{"compound": "a free-standing (011) film of 4 cation layers cut from polar orthorhombic (Pca21) ZrO2", "system": "polar axis c, with 3 H2O taken up on each face and 1 × (H⁺ taken off on the positive face and H⁺ added on the negative face) per 38 Å² cell", "method": "r2SCAN+rVV10", "remark": "not checked against measurements; some molecules are loosely bound and turn easily; sensitive to the arrangement of H; the k-mesh can miss a band edge", "ionization potential (IP) on the positive-polarization side [eV]": 6.71, "ionisation potential at the negatively polarised face [eV]": 6.68, "electron affinity of the positive polar surface [eV]": 2.24, "E_ea (negatively polarised face) [eV]": 2.21, "computed bandgap (counting any surface states) [eV]": 4.47}
{"compound": "substrate-free HfO2 film 8 cation layers thick, cut parallel to the (-101) plane of the monoclinic P21/c crystal", "system": "1 × (2 N replacing 3 O) per surface in a 35 Å² cell", "method": "r2SCAN+rVV10", "remark": "not checked against measurements; the k-mesh can miss a band edge", "VBM depth below the mean vacuum level of the two faces [eV]": 6.47, "electron affinity referenced to the mean vacuum level of the two surfaces [eV]": 2.27, "computed bandgap (counting any surface states) [eV]": 4.19}
{"compound": "free-standing (100) slab of polar orthorhombic (Pca21) Hf0.5Zr0.5O2 with 4 cation layers", "system": "polar along c, alternating Hf/Zr cation planes, lateral lattice relaxed (areas as cut), bare surfaces named after the polarization direction as cut", "method": "HSE06 on r2SCAN+rVV10 geometries", "remark": "not checked against measurements; the film left that phase as it relaxed, and what it became depends on the search; the k-mesh can miss a band edge", "ionization potential (IP) on the positive-polarization side [eV]": 9.25, "ionisation potential at the negatively polarised face [eV]": 9.24, "electron affinity of the positive polar surface [eV]": 3.51, "E_ea (negatively polarised face) [eV]": 3.50, "computed bandgap (counting any surface states) [eV]": 5.74}